compound; case; functional; remark; result
InMe3 adsorbed on bare RuAl(110); coverage 1.00 per nm², intact; rev-vdW-DF2; at best metastable, as a reacted form is lower in r2SCAN+rVV10; minimum In-Al distance between adsorbate In and surface Al 2.70 Å
Me3In on the clean (110) face of NiAl; coverage 1.08 per nm², reacted: split into InC2H6 (on Al and Ni) and CH3 (on Al and Ni), 1 In-C bond opened; r²SCAN+rVV10; -; "minimum In-Al distance between adsorbate In and surface Al 3.02 Å; minimum In-Ni distance between adsorbate In and surface Ni 2.71 Å; minimum C-Ni distance between adsorbate C and surface Ni 2.24 Å; minimum C-Al distance between adsorbate C and surface Al 2.16 Å"